Computed values

| compound | space group | system | functional | remark | result |
|---|---|---|---|---|---|
| AgMnSnSe4 | Imma | neutral Se vacancy (next to 1 Ag, 1 Mn and 2 Sn), 28-atom cell | r²SCAN | - | DOS within ~0.4 eV of EF 0.316 states/eV per atom; spin polarisation near the Fermi level 42.23 %; total spin magnetic moment of the cell 13.94 μ_B; max. atomic spin moment ms 3.979 μ_B |
| GaMg6Zn | Fmmm, No. 69 | Au atom occupying a Mg lattice site (next to 2 Ga, 8 Mg and 2 Zn), 1 in 24 | GGA-PBEsol | doubtful: it relaxed to a cell whose proportions differ from the given one's by over 8% | substitution energy -0.91 eV |